Simulation summary

* reaction PtF6(g) + 2 NH3(g) → Pt(s) + N2(g) + 6 HF(g): ωB97M-V with measured sublimation enthalpies (remark: this method missed its lab check) ΔH_298K for the reaction -10.10 eV
* reaction WH2Cp2(g) + 4/17 (CH3)3CNH2(g) → W(s) + 62/17 CH3CCH(g) + 2/17 N2(g): ωB97M(2) with measured sublimation enthalpies (remark: the same calculation in ωB97M-V missed its lab check) ΔH_298K for the reaction 5.19 eV